With HSE06 on r2SCAN geometries, we obtain for an In atom (neighbours O at 2.06, 2.11, 2.12, 2.13 and 2.13 Å; nearest metal In at 3.19 Å; 3.07 Å from the defect) at interstitial H (charge 0; as H on metal; nearest metals Zn at 1.7 Å, In at 2.2 Å, Zn at 2.5 Å, Ga at 2.8 Å and In at 3.1 Å) in low-density amorphous structure of InGaZnO4 at 5.24 grams per cubic centimetre (remark: a learned potential made the glass; the structure isn't a minimum in HSE06; this method's Ga and In couplings were 30 to 70% too small in two measured radicals; the isotropic part lacks core polarization; this form is never the stable one in HSE06) an isotropic hyperfine interaction with the indium-115 nucleus of -36.7 MHz, a principal value of A(¹¹⁵In) with the smallest magnitude of -36.1 MHz, a principal value of A(¹¹⁵In) with the second-largest magnitude of -36.8 MHz and a largest-magnitude principal value of the ¹¹⁵In hyperfine tensor of -37.1 MHz.